r2SCAN+rVV10 gives the reaction AsH2C(CH3)3(g) → AsHC(CH3)3* + H* (dissociative adsorption) at two atoms of one trimer (bare As and bare As) on bare InAs(111)B-(2×2) (surface cell area 1.92 nm²) a length of the new As-As bond in the product of 2.44 Å and a length of the new H-As bond in the product of 1.53 Å.